Computed values

At the r2SCAN+rVV10 level, Bi1 S6 Sn3 (space group P2<sub>1</sub>/m) shows a plasma frequency ω<sub>p</sub> of 1.49 eV, an rms band velocity at the Fermi level of 3.04 ×10⁵ m/s, an electrical resistivity times electron MFP of 70.7 ×10⁻¹⁶ Ω m², a minimum plasma frequency of 0.74 eV, a maximum plasma frequency of 2.24 eV and a resistivity scaling figure of merit ρλ for the best axis of 31.8 ×10⁻¹⁶ Ω m².
According to DFT-r2SCAN, Ni1 Y2 Zn3 (space group Pmm2) has an Y 4d projected DOS at the Fermi level (states/eV per Y atom) of 1.05, a Ni 3d projected DOS at the Fermi level (states/eV per Ni atom) of 0.44 and a Zn 3d projected DOS at the Fermi level (states/eV per Zn atom) of 0.011.
At the DFT-r2SCAN level, Nb1 Sn1 Ta4 (space group C2/m) shows an occupation n_5p per Sn atom of 3.0 and a centroid of the occupied Sn 5p PDOS (E<sub>F</sub> = 0) of -3.71 eV.
According to r2SCAN+U, Ba1 Mn1 Na2 O8 P2 (space group P-3m1) has a ⟨q<sub>Bader</sub>⟩(Na) of 0.91 e, a ⟨q<sub>Bader</sub>⟩(Ba) of 1.66 e, a ⟨q<sub>Bader</sub>⟩(Mn) of 1.62 e, a ⟨q<sub>Bader</sub>⟩(P) of 3.86 e and a ⟨q<sub>Bader</sub>⟩(O) of -1.60 e.
According to DFT-r2SCAN, Mg1 Nb2 S4 (space group Pnnm) has a compression modulus of 94 GPa.
At the r2SCAN shifted to the HSE06 gap level, Nd6 O12 Tc1 (space group R-3) shows a long-wavelength index of refraction of 2.18, an ion-clamped dielectric constant of 4.76, a refractive index at a wavelength of 589 nm of 2.26, an optical birefringence (λ → ∞) of 0.057, an optical anisotropy Δn (589 nm) of 0.053 and an absorption threshold for vertical transitions at α = 1 μm⁻¹ of 1.69 eV.
At the DFT-r2SCAN level, Au4 Cu3 Zn2 (space group C2/m) shows a real part ε<sub>1</sub> of the complex permittivity for 633 nm light of -15 and an imaginary part of the relative permittivity at 633 nm of 4.2.
According to DFT-r2SCAN, YPtIn4 (space group Cmcm) has a reflectivity (450 nm) of 61 %, a reflectivity (550 nm) of 63 %, a reflectivity (633 nm) of 62 % and a reflectivity (650 nm) of 62 %.
At the DFT-r2SCAN level, Pd1 Sn1 (space group P6<sub>3</sub>/mmc) shows a ⟨q<sub>Bader</sub>⟩(Pd) of -0.63 e and a ⟨q<sub>Bader</sub>⟩(Sn) of 0.63 e.
According to DFT-r2SCAN, Mg1 Pd1 Ti1 (space group P4/nmm) has a width of the hyperbolic region of 0.00 eV and an absorptive part ε<sub>2</sub> of the interband dielectric function averaged from 800 to 2500 nm of 31.
According to DFT-r2SCAN, Co1 Ga1 Mn1 Zn1 (space group I-42m) has an occupation n_4s per Ga atom of 1.3, a centroid of the occupied Ga 4s PDOS (E<sub>F</sub> = 0) of -7.67 eV, an occupation n_4p per Ga atom of 3.0 and a centroid of the occupied Ga 4p PDOS (E<sub>F</sub> = 0) of -3.97 eV.
At the r2SCAN + spin-orbit coupling level, Ca2ZnSb2 (space group Pnma) shows an energy separation of the spin-split valence bands of 0.00 meV, a valence-band spin-splitting constant of 0.00 eV Å, a spin-orbit-induced spin splitting in the conduction band of 0.00 meV and a conduction-band spin-splitting constant α of 0.00 eV Å.
At the r2SCAN+U+rVV10 level, C<sub>3</sub>H<sub>9</sub>F<sub>6</sub>N<sub>3</sub>O<sub>2</sub>V<sub>2</sub> (space group P222<sub>1</sub>) shows an energy above the convex hull of 105 meV per atom and a mass per unit volume of 2.26 g/cc.
At the DFT-r2SCAN level, Cu1 Ir1 Rh4 (space group C2/m) shows a Rh 4d projected DOS at the Fermi level (states/eV per Rh atom) of 1.32, an Ir 5d projected DOS at the Fermi level (states/eV per Ir atom) of 1.14 and a Cu 3d projected DOS at the Fermi level (states/eV per Cu atom) of 0.40.
According to DFT-r2SCAN, Ga4 Ir2 Sc1 (space group R-3m) has an occupation n_3d per Sc atom of 2.0, a centroid of the occupied Sc 3d PDOS (E<sub>F</sub> = 0) of -2.66 eV, an occupation n_5d per Ir atom of 8.1, a centroid of the occupied Ir 5d PDOS (E<sub>F</sub> = 0) of -2.95 eV, an occupation n_4s per Ga atom of 1.1 and a centroid of the occupied Ga 4s PDOS (E<sub>F</sub> = 0) of -7.16 eV.
At the r2SCAN+rVV10 level, Bi1 Sb2 Sn4 (space group R-3m) shows a modulus of rigidity (G) of 28.3 GPa, an elastic modulus of 71.1 GPa, a Poisson ratio of 0.25, a mass per unit volume of 7.43 g/cc, a bulk modulus −V(∂P/∂V) of 48.1 GPa and a universal elastic anisotropy (A<sub>U</sub>) of 1.1.